DFT results

Compound & Symmetry & Functional & Result \\
\hline
Cd5(BO3)3F & Cm & r²SCAN & elastic constant (C11) 177 GPa; elastic constant (C12) 79.9 GPa; elastic constant (C13) 103 GPa; elastic constant (C22) 148 GPa; elastic constant (C23) 84.7 GPa; elastic constant (C33) 162 GPa \\
KSr4(BO3)3 & Ama2 & r²SCAN & elastic constant (C44) 47.7 GPa; elastic constant (C55) 40.0 GPa; elastic constant (C66) 37.2 GPa \\
SrCaAgBi intermetallic & F-43m & r2SCAN+rVV10 & elastic constant (C11) 78.5 GPa; elastic constant (C12) 18.9 GPa; elastic constant (C44) 20.3 GPa \\
C10H18N2O7Zn & P-1 & r2SCAN+rVV10 & elastic constant (C44) 5.5 GPa; elastic constant (C55) 8.6 GPa; elastic constant (C66) 10.0 GPa; elastic constant (C14) 2.4 GPa; elastic constant (C15) 7.5 GPa; elastic constant (C16) 1.7 GPa \\
AsPSiZn & Cc & r²SCAN & elastic constant (C44) 70.4 GPa; elastic constant (C55) 70.5 GPa; elastic constant (C66) 39.6 GPa; elastic constant (C15) -0.8 GPa; elastic constant (C25) 1.2 GPa; elastic constant (C35) -1.1 GPa \\
BaCo2O8P2 & P2_1/c & r2SCAN+U & elastic constant (C11) 84.5 GPa; elastic constant (C12) 40.6 GPa; elastic constant (C13) 51.7 GPa; elastic constant (C22) 99.2 GPa; elastic constant (C23) 52.5 GPa; elastic constant (C33) 144 GPa \\
GeO3Zn & C2/c & r²SCAN & elastic constant (C44) 73.3 GPa; elastic constant (C55) 42.7 GPa; elastic constant (C66) 42.0 GPa; elastic constant (C15) 45.3 GPa; elastic constant (C25) 37.7 GPa; elastic constant (C35) 20.8 GPa \\
La5Pt4Au intermetallic & Immm & r²SCAN & elastic constant (C44) 17.8 GPa; elastic constant (C55) 45.2 GPa; elastic constant (C66) 20.9 GPa \\
V4Mo3Ru intermetallic & P4/mmm & r²SCAN & elastic constant (C11) 376 GPa; elastic constant (C12) 223 GPa; elastic constant (C13) 146 GPa; elastic constant (C33) 455 GPa; elastic constant (C44) 76.6 GPa; elastic constant (C66) 147 GPa \\
CaCu3 intermetallic & R-3m & r²SCAN & elastic constant (C11) 124 GPa; elastic constant (C12) 64.1 GPa; elastic constant (C13) 61.5 GPa; elastic constant (C33) 148 GPa; elastic constant (C44) 33.9 GPa; elastic constant (C14) 4.4 GPa \\
Zr4CoRh3 intermetallic & Pm & r²SCAN & elastic constant (C44) 67.3 GPa; elastic constant (C55) 49.6 GPa; elastic constant (C66) 53.5 GPa; elastic constant (C15) -2.2 GPa; elastic constant (C25) 0.2 GPa; elastic constant (C35) -5.1 GPa \\
copper aluminum selenide (CuAl5Se8) & C2 & r²SCAN & elastic constant (C11) 87.2 GPa; elastic constant (C12) 35.5 GPa; elastic constant (C13) 12.0 GPa; elastic constant (C22) 70.2 GPa; elastic constant (C23) 35.0 GPa; elastic constant (C33) 87.3 GPa \\